With MACE-MPA-0 (machine-learned potential), we obtain for AuSnBi (F-43m) a formation energy from the elements of -0.1 eV/atom. With MACE-MPA-0 (machine-learned potential), we obtain for rhombohedral Cd2MgO4Zn (R3m, No. 160) a polycrystalline shear modulus in the Voigt-Reuss-Hill approximation of 25.32 GPa, a modulus of elasticity (Hill average) of 70.02 GPa, a C11 of 139.8 GPa, a C12 of 71.33 GPa, a C13 of 73.14 GPa and a C33 of 190.4 GPa. Calculations on CaCuO2 (P4/mmm) (-1.6% biaxial strain in the (110) plane) with WC yield a DOS near EF (about ±0.2 eV) of 0.176 states/eV per atom, a mean Fermi velocity ⟨vF⟩ of 6.676 10⁵ m/s, an energy relative to the unstrained structure of 5.309 meV atom⁻¹ and an avg. in-plane stress (+ = tension) of -4.673 GPa. With MS2, we obtain for cubic Cd3S4Zn (P-43m, No. 215) a calculated bandgap energy of 1.6 eV. With r²SCAN, we obtain for orthorhombic Al2CuNi4Zn (Cmmm, No. 65) a lowest ω_opt(Γ) (< 0 if imaginary) of 85.73 cm^-1. With HSE, we obtain for rhombohedral Al3Ga2P5 (R3m, No. 160) (at 1 GPa) a calculated bandgap energy of 2.2 eV. With OFR2, we obtain for rhombohedral BaP2Ta (R-3m, No. 166) a DOS near EF (about ±0.2 eV) of 0.560 states/eV per atom and a mean Fermi velocity ⟨vF⟩ of 4.204 10⁵ m/s. With DFT-LDA, we obtain for triclinic HgMg3S2Se4Zn2 (P1, No. 1) an effective mass of electrons of 0.14 m_e.